Computed values

r2SCAN+rVV10 predicts that Ta2NiTeSe4 [Cmcm] has an average Ni Bader charge of -0.03 e, an average Ta Bader charge of 1.75 e, an average Te Bader charge of -0.36 e and an average Se Bader charge of -0.77 e.